{"compound": "free-standing ZrO2 slab (parent phase: polar orthorhombic Pca21, orientation: (001), cation layers: 6)", "system": "hafnium substituted for zirconium in the surface cation layer on the negative polar side, 1 per 53 Å² (1×2) cell, each cell with 2 OH⁻ added on the positive side and 2 H⁺ on the negative, polar axis along c", "method": "r2SCAN+rVV10", "remark": "not checked against measurements", "site-averaged hafnium effective coordination number": 5.7, "average bond length around hafnium [angstrom]": 2.084, "average Bader charge of Hf [e]": 2.62, "average change in bond vectors far from the dopants [angstrom]": 0.00}